Computed values

At the r2SCAN+rVV10 level, monoclinic (P21/c) Hf0.5Zr0.5O2 with Mg on 3.12% of the cation sites and compensating vacancies on 1.56% of the O sites (clamped to the polar phase's (111) plane at +2% biaxial strain, in its own lowest orientation, one quasi-random Zr16Hf15MgO63 cell) shows a mean Bader charge of Mg of 1.76 e, a mean Bader charge of Hf of 2.72 e, a mean Bader charge of Zr of 2.68 e and a mean Bader charge of O of -1.35 e. At the r2SCAN+rVV10 level, magnesium-doped HfO₂ in the polar Pca2_1 phase, Mg on 9.38% of cation sites with compensating V_O on 4.69% of O sites (unstressed, disorder represented by a single Hf₂₉Mg₃O₆₁ quasirandom cell) shows a mean Bader charge of Mg of 1.76 e, a mean Bader charge of Hf of 2.72 e and a mean Bader charge of O of -1.38 e. According to r2SCAN+rVV10, magnesium-doped HfO₂ in the polar Pca2_1 phase, Mg on 3.12% of cation sites with compensating V_O on 1.56% of O sites (epitaxially strained to the (111) plane of the polar phase at +2% biaxial strain, in its own lowest-energy orientation, single Hf₃₁MgO₆₃ SQS) has a mean Bader charge of Mg of 1.77 e, a mean Bader charge of Hf of 2.73 e and a mean Bader charge of O of -1.37 e. According to r2SCAN+rVV10, magnesium-doped ZrO₂ in the polar Pca2_1 phase, Mg on 3.12% of cation sites with compensating V_O on 1.56% of O sites ((001)-oriented film at -2% biaxial strain, single Zr₃₁MgO₆₃ special quasirandom structure) has a mean Bader charge of Mg of 1.76 e, a mean Bader charge of Zr of 2.68 e and a mean Bader charge of O of -1.35 e. At the r2SCAN+rVV10 level, Mg-doped monoclinic HfO₂ (P21/c) with Mg on 6.25% of cation sites and charge-compensating vacancies on 3.12% of O sites (epitaxially strained to the (001) plane of the polar phase at +2% biaxial strain, in its own lowest-energy orientation, single Hf₃₀Mg₂O₆₂ SQS) shows a mean Bader charge of Mg of 1.77 e, a mean Bader charge of Hf of 2.72 e and a mean Bader charge of O of -1.37 e.